Within MACE-MPA-0+D3(BJ) (machine-learned potential), a nanosheet of magnesium zinc tin oxide MgZnSn6O8 is found to have a ΔE_mix vs. isostructural 2D MgSn3O4 and 2D ZnSn3O4 of -0.718 meV/atom.